Simulation summary

r2SCAN gives WPdAu (P4/nmm) an interband ε2 (0.5 eV) of 54, an interband ε2 (0.75 eV) of 54, an interband ε2 (1 eV) of 45, an interband ε2 (1.25 eV) of 37, an interband ε2 (1.5 eV) of 34 and an interband ε2 (2 eV) of 24.
r2SCAN gives CaGa2 (Imma) an interband ε2 (0.5 eV) of 24, an interband ε2 (0.75 eV) of 27, an interband ε2 (1 eV) of 31, an interband ε2 (1.25 eV) of 26, an interband ε2 (1.5 eV) of 27 and an interband ε2 (2 eV) of 27.
r2SCAN gives Zr₄InC₂S (P6̄m2) an interband ε2 (0.5 eV) of 41, an interband ε2 (0.75 eV) of 36, an interband ε2 (1 eV) of 36, an interband ε2 (1.25 eV) of 26, an interband ε2 (1.5 eV) of 18 and an interband ε2 (2 eV) of 16.
r2SCAN predicts that Rb₂CdNpO₆ (Fm3̄m) has an interband ε2 (3 eV) of 6.7 and an interband ε2 (5 eV) of 7.3.
r2SCAN predicts that CaPd₇ (Fm3̄m) has an interband ε2 (0.5 eV) of 117, an interband ε2 (0.75 eV) of 58, an interband ε2 (1 eV) of 41, an interband ε2 (1.25 eV) of 31, an interband ε2 (1.5 eV) of 19 and an interband ε2 (2 eV) of 16.
r2SCAN predicts that Y₂TaRh₄Ge₃ (P4̄m2) has an interband ε2 (3 eV) of 14 and an interband ε2 (5 eV) of 9.7.
r2SCAN gives CaRh₂Zn₉ (I4₁/amd) an interband ε2 (0.5 eV) of 137, an interband ε2 (0.75 eV) of 81, an interband ε2 (1 eV) of 47, an interband ε2 (1.25 eV) of 28, an interband ε2 (1.5 eV) of 23 and an interband ε2 (2 eV) of 16.
r2SCAN gives Co₃Rh₂ (C2/m) an interband ε2 (3 eV) of 17 and an interband ε2 (5 eV) of 5.7.
r2SCAN predicts that RhAl2 (I4/mmm) has an interband ε2 (3 eV) of 18 and an interband ε2 (5 eV) of 11.
r²SCAN+rVV10 predicts that LaSnSe (I4/mmm) has an interband ε2 (3 eV) of 10 and an interband ε2 (5 eV) of 7.4.
r2SCAN predicts that CaMgZn (Pbcm) has an interband ε2 (0.5 eV) of 105, an interband ε2 (0.75 eV) of 64, an interband ε2 (1 eV) of 43, an interband ε2 (1.25 eV) of 39, an interband ε2 (1.5 eV) of 24 and an interband ε2 (2 eV) of 10.
r2SCAN gives Pd₂Au₃Zn₄ (C2/m) an interband ε2 (3 eV) of 7.3 and an interband ε2 (5 eV) of 5.5.